Simulation summary

Compound & Case & Functional & Remark & Result \\
\hline
otherwise H-passivated Ge(001)-2×1 surface & reaction F* + H* → HF(g) (recombinative desorption) at facing atoms of two dimer rows (Ge-F and Ge-H), lateral cell area of 2.56 nm² & transition-state theory on rev-vdW-DF2//r²SCAN+rVV10 & r2SCAN+rVV10 missed its lab check on barriers; a state with two lone dangling bonds may have a lower, spin-polarized form & log10 of the rate coefficient for crossing the barrier, in s⁻¹, at 300 °C -1.5; log10 of the rate coefficient for crossing the barrier, in s⁻¹, at 400 °C 0.7; log10 of the rate coefficient for crossing the barrier, in s⁻¹, at 500 °C 2.4 \\
OH-terminated α-cristobalite SiO$_{2}$(101) with 4.9 OH nm⁻² as single silanols & reaction Al-O-H* + Zr(NMe2)4 → Al-O-Zr(NMe2)3* + HNMe2 (next cycle's ligand exchange; following O-H* + AlMe3 → O-AlMe2* + CH4 and then O-AlMe2* + H2O → O-AlMe(OH)* + CH4 and then O-AlMe(OH)* + H2O → O-Al(OH)2* + CH4; the grafted Al is bonded to one O and one OH of the surface), lateral cell size 1.63 nm² & transition-state theory on HSE06-D3(BJ)//r²SCAN+rVV10 with a ωB97M-V cluster correction & r2SCAN+rVV10 missed its lab check on barriers; a lower path may exist; other bonds change too; the products lie above the transition state; the starting surface has a lower form & base-10 log of the elementary-step rate constant, in s⁻¹, from the adsorbed initial state at 100 °C 5.7; base-10 log of the elementary-step rate constant, in s⁻¹, from the adsorbed initial state at 200 °C 7.3; base-10 log of the elementary-step rate constant, in s⁻¹, from the adsorbed initial state at 300 °C 8.3; base-10 log of the elementary-step rate constant, in s⁻¹, from the adsorbed initial state at 400 °C 9.1 \\